Within r²SCAN+rVV10 + SOC, Zn_Ge in free-standing puckered monolayer GeS (remark: an unsure charge correction; such values missed their lab check) is found to have a transition level above valence band (-1/-2) of 2.50 eV, a transition level below conduction band (-1/-2) of -0.54 eV and a transition level relative to the vacuum level (-1/-2) of -2.84 eV.
The etch step (*Si)2SiF2 + HF(g) → (*Si)SiF3 + *SiH (HF breaking the Si-Si back bond; once the site has reacted with 1 HF) on mono-H-terminated Si(111), one H per top-layer Si (cell area 1.15 nm²) was studied in RPBE//r²SCAN+rVV10 (remark: not checked against measurements), where its adsorption energy before reaction (negative if bound) equals -0.07 eV and its reaction energy (from the separated reactants to the product) equals -0.73 eV.
The recoil ejection of F from the surface of amorphous HfO2 with 6.7 OH per nm², then modified (OH replaced by F: 0.8 per nm²) (1.19 nm² slab at 0 K, outermost F launched along the outward normal, 1 bond to substrate Hf) was studied in r²SCAN molecular dynamics (remark: not checked against measurements; the fragment may still share charge with the slab where its flight was stopped; a learned potential made the glass), where its outward kinetic energy left to the F once it has escaped (estimated after a recoil of 8.367 eV) equals 0.18 eV.
Within TASK, V_O with 2 La replacing 2 adjacent Hf near the a-HfO₂/a-In₂O₃ interface (at a depth of 0.0 Å in amorphous HfO₂ from interface 1) (remark: one site in one model; the defect moves or rebonds away from this site; the same calculation in HSE06 missed its lab check) is found to have a transition level above valence band of amorphous In2O3 (+2/0) of 0.40 eV.
Within HSE06-D3(BJ)//r²SCAN+rVV10, the reaction N-H* + MoCl5 → N-MoCl4* + HCl at a full inhibitor layer of 2,2,6,6-tetramethyl-3,5-heptanedione (enol) (bound by Hthd + NH2* → C11H19O2* + NH3; 1.7 per nm²), less one molecule per cell, on amorphous Si₃N₄ with surface densities of 4.3 NH₂ and 4.3 NH per nm² (supercell area of 1.16 nm²) (remark: not checked against measurements; an unconfirmed saddle; its edge-sharing tetrahedra may be unusually reactive; one patch of a glass that a learned potential made; the reference layer relaxed to a lower form; the slab has a lower form) is found to have a transition-state energy (relative to the separated reactants) of -1.38 eV and a shift of the transition-state energy by the inhibitor (inhibited less uninhibited surface, each at its best site) of -0.11 eV.
A C atom (in C10H9ClHf; bonded to H, 2 C and Hf, and to W of the surface; one of 2 alike) of reacted HfCp2Cl2 (split into C10H9ClHf (on W), H (on W) and Cl (on W)) on uncovered (110) face of tungsten (coverage 0.88 × 10¹⁴ cm⁻²) was studied in r²SCAN ΔSCF on r²SCAN+rVV10 geometries (remark: not checked against measurements; other products may be lower), where its core-level C 1s binding-energy shift (relative to C bonded to H, 2 C and Hf in gaseous HfCp2Cl2, after adding the adsorbate-free surface's work function) equals -0.86 eV, its initial-state part of the C 1s shift (relative to C bonded to H, 2 C and Hf in gaseous HfCp2Cl2, after adding the adsorbate-free surface's work function) equals 1.56 eV and its final-state (screening) part of the C 1s shift (relative to C bonded to H, 2 C and Hf in gaseous HfCp2Cl2, after adding the adsorbate-free surface's work function) equals -2.42 eV.
gaseous SiCl2BrI (name: bromodichloroiodosilane) was studied in CCSD(T)//ωB97X-D3(BJ) (remark: not checked against measurements), where its adiabatic electron affinity equals 1.26 eV and its anion vertical detachment energy equals 2.68 eV.
The reaction O-H* + HfCl4 → O-HfCl3* + HCl at a full inhibitor layer of butylphosphonic acid (bound by BuPO3H2 + OH* → PC4H10O3* + H2O; 4.5 per nm²), less one molecule per cell, on m-ZrO₂(-111) hydroxylated with 4.5 bridging OH nm⁻² (supercell area 1.33 nm², p_gas = 10 Pa) was studied in transition-state theory on ωB97M-V//r²SCAN+rVV10 (remark: not checked against measurements; from a constrained structure, not a true saddle; the reference layer relaxed to a lower form; the true top may be higher; with estimated vibrations), where its log10 of the rate constant of the reaction from the adsorbed state in s⁻¹ (250 °C) equals 8.2.
Within DFT (PBEsol), Dy-doped rutile TiO₂ with 2 Dy replacing Ti and 1 O vacancy per 8 formula units (Imm2 symmetry, lowest in energy of the configurations tested, zero-stress cell, axes as in ideal rutile (a ≤ b), single domain at constant strain and 0 K) (remark: the same calculation in r2SCAN+rVV10 missed its lab check; undoped rutile TiO2 comes out much too soft) is found to have a lowest principal static permittivity of 14.3, a middle principal static permittivity of 46.6 and a highest principal static permittivity of 47.5.
gaseous HfBr4 (name: hafnium tetrabromide) was studied in ωB97M-V//ωB97X-D3(BJ), where its Br 4p share of the orbital emptied by vertical ionization equals 100 % and its root-mean-square radius of the orbital emptied by vertical ionization equals 2.6 Å.
Within r²SCAN+rVV10, a neutral C atom on N's site in H-covered GaN(0001) (H on three top atoms in four, 1.05 nm² cell) (remark: the polar slab has an unscreened field) is found to have a mean length of the C atom's bonds to the host (in the second atomic layer) of 2.00 Å, a mean length of the C atom's bonds to the host (in the fourth atomic layer) of 1.99 Å and a mean length of the C atom's bonds to the host (in the sixth atomic layer) of 1.97 Å.
a single Ru adatom on Ru(0001) was studied in transition-state theory on PBEsol with r²SCAN+rVV10's prefactor (remark: the same calculation in r2SCAN+rVV10 missed its lab check on barriers; functionals disagree on its spin), where its rate per path of hopping in the easiest direction (25 °C) equals 460 s⁻¹, its rate per path of hopping in the easiest direction (100 °C) equals 43000 s⁻¹, its rate per path of hopping in the easiest direction (250 °C) equals 7.8e+06 s⁻¹ and its rate per path of hopping in the easiest direction (400 °C) equals 1.4e+08 s⁻¹.
The (110) face of cubic ScAl₃ (Pm-3m, no. 221) (outer planes as cut: AlSc/Al2/AlSc/Al2 at depths of 0.0/1.4/2.9/4.3 Å) was studied in rev-vdW-DF2 (remark: not checked against measurements), where its surface energy (at mid-range chemical potentials) equals 1.70 J/m², its surface energy (Al-poor limit) equals 1.55 J/m² and its surface energy (Al-rich limit) equals 1.84 J/m².
the gas-phase reaction C6H5NH2 + cyclo[OSiH2OSiH2] → C6H5NHSiH2OSiH2OH (second reactant: a molecular model of a siloxane ring of two Si; surface modeled: silica) was studied in transition-state theory with Eckart tunneling on ωB97M-V//ωB97X-D3(BJ) (remark: not checked against measurements), where its log10 of the reaction probability per collision (100 °C, high-pressure limit) equals -11.7, its log10 of the reaction probability per collision (200 °C, high-pressure limit) equals -10.4, its log10 of the reaction probability per collision (300 °C, high-pressure limit) equals -9.7 and its log10 of the reaction probability per collision (400 °C, high-pressure limit) equals -9.1.
Within DFT (PBEsol), Sc-doped rutile TiO₂ with 2 Sc replacing Ti and 1 O vacancy per 8 formula units (lowest-energy configuration found, (101) film coherently strained to SnO₂, space group P1) (remark: not checked against measurements) is found to have a calculated band gap of 2.36 eV.
Within r²SCAN+rVV10, single Ca atom on free-standing graphene with a C monovacancy whose 3 edge atoms are substituted by N (in its adsorbed configuration) is found to have a Bader charge of Ca of 1.51 e, a Hirshfeld moment of Ca of 0.00 μB, a net spin moment of 0 μB and a shortest Ca-N distance of 2.17 Å.
Within scalar-relativistic r²SCAN, the isolated neutral Be–Ni diatomic system (interaction energy as a fraction of the bare internuclear repulsion, lowest state identified) (remark: not checked against measurements) is found to have a screening function (0.1 Å apart) of 0.498, a screening function (0.125 Å apart) of 0.434, a screening function (0.15 Å apart) of 0.381, a screening function (0.2 Å apart) of 0.291, a screening function (0.25 Å apart) of 0.223 and a screening function (0.3 Å apart) of 0.174.
the reaction Ir(C2H4)2(acac)* + H* → Ir(C2H4)2* + Hacac* on Ir(111) (Hacac: acetylacetone (enol), acac: acetylacetonate) was studied in optB88-vdW//rev-vdW-DF2 (remark: the same calculation in rev-vdW-DF2 missed its lab check; only an estimate, as no saddle converged), where its activation barrier from the separately adsorbed reactants equals 0.38 eV.
Within r²SCAN+rVV10, isolated W atom on suspended pristine graphene (at the saddle point for penetration through the sheet) is found to have a distance from the sheet's mid-plane of 0.49 Å, a Bader charge of W of 1.68 e, a Hirshfeld moment of W of 0.75 μB, a net spin moment of 0 μB, a shortest W-C distance of 1.92 Å and a deformation energy of the sheet of 13.49 eV.
Sn-doped InGaZnO₄ (R3m, 25% of Ga sites substituted, 3.1×10²¹ cm⁻³) (Ga/Zn layer-ordered crystal, periodic neutral dopants, pristine r2SCAN cell, no SOC) was studied in DFT (r2SCAN) (remark: the same calculation in HSE06 missed its lab check; the Fermi level is uncertain), where its Fermi level above the valence band edge equals 3.307 eV and its rise of the absorption edge equals 1.563 eV.
Within detailed balance with unit sticking on rev-vdW-DF2, AlCl₂F on the γ-TiAl(110) surface terminated by Al (remark: this method missed its lab check on binding energies) is found to have a log10 of the desorption rate constant in s⁻¹ (200 °C) of -4.7, a log10 of the desorption rate constant in s⁻¹ (300 °C) of -1.0 and a log10 of the desorption rate constant in s⁻¹ (400 °C) of 1.7.
Intact adsorbed AlCl3 on Si₀.₅Ge₀.₅(100)-(2×1) slab whose dimer atoms each carry one H (coverage 0.82 × 10¹⁴ cm⁻²) was studied in r²SCAN on r²SCAN+rVV10 geometries (remark: one random arrangement of the alloy), where its shift of the vacuum level by the adsorbate (relative to the adsorbate-free surface) equals 0.78 eV.
arsenic on Si sites in the tetragonal MoSi₂(110) / Ti-terminated TiN(111) coincidence interface (Γ = 1/0.71 atoms/nm², 4:9 interface supercell, twisted by 0.1°, TiN lattice strained 0.9% and 0.6%) was studied in DFT (r2SCAN) (remark: not checked against measurements; an idealized interface, with no sites tried inside the TiN), where its segregation energy from a substitutional site in bulk MoSi2 (negative if bound) (most stable site) equals -0.46 eV.
Within scalar-relativistic r²SCAN, an isolated pair of neutral Tc and Au atoms (lowest electronic state found, head-on collision, by centre-of-mass energy) (remark: not checked against measurements; r2SCAN's free Tc atom has a configuration that isn't the lowest in CCSD(T)) is found to have a distance of closest approach (at 1 eV) of 1.949 Å, a distance of closest approach (at 3 eV) of 1.866 Å, a distance of closest approach (at 10 eV) of 1.692 Å, a distance of closest approach (at 30 eV) of 1.472 Å and a distance of closest approach (at 100 eV) of 1.203 Å.